Computed values

Within GGA-PBEsol, Al2In2PAs3 (space group Pmm2) is found to have an excess enthalpy over a mechanical mixture of Pmm2 In$_4$PAs$_3$ and Pmm2 Al$_4$PAs$_3$ of 10.42 meV atom⁻¹.